a-SiO2 (4.1 OH/nm²), reaction O-H* + Ru(EtCp)(dmpd) → O-Ru(EtCp)* + Hdmpd (Ru(EtCp)(dmpd) = (2,4-dimethylpentadienyl)(ethylcyclopentadienyl)ruthenium) at a full inhibitor layer of bis(dimethylamino)dimethylsilane (bound by SiMe2(NMe2)2 + H* → SiC4H12N* + C2H7N; 2.1 per nm²), less one molecule per cell,, 1.45 nm² slab cell, gas phase at 10 Pa
functional: transition-state theory on ωB97M-V//r2SCAN+rVV10
remark: not checked against measurements; from a constrained structure, not a true saddle; one patch of a glass that a learned potential made; the reference layer relaxed to a lower form; the slab has a lower form; with estimated vibrations
base-10 logarithm of the per-site net rate in s⁻¹ at 150 °C, assuming no competing reactions: -5.7
base-10 logarithm of the per-site net rate in s⁻¹ at 250 °C, assuming no competing reactions: -4.0
base-10 logarithm of the per-site net rate in s⁻¹ at 350 °C, assuming no competing reactions: -3.4

amorphous Al2O3 with 7.2 OH per nm², reaction O-[C3H9Si]* + AlMe3 → O-AlMe2* + [C3H9Si]Me (AlMe3 = trimethylaluminium) at a full inhibitor layer of (dimethylamino)trimethylsilane (bound by SiMe3(NMe2) + H* → SiC3H9* + C2H7N; 2.7 per nm²), 1.11 nm² cell, gas at 10 Pa
functional: transition-state theory on r2SCAN+rVV10
remark: not checked against measurements; one patch of a glass that a learned potential made; the slab has a lower form; with estimated vibrations
base-10 logarithm of the per-site net rate in s⁻¹ at 150 °C, assuming no competing reactions: -9.0
base-10 logarithm of the per-site net rate in s⁻¹ at 250 °C, assuming no competing reactions: -7.7
base-10 logarithm of the per-site net rate in s⁻¹ at 350 °C, assuming no competing reactions: -6.8